DFT results

According to r2SCAN+SOC, Zr4PtSi [P4/mcc] has an atomic volume of 20 Å3/atom.

According to GGA-PBEsol, Rh4Co4Hg4Al3Ga [P-43m] has an atomic volume of 14 Å3/atom.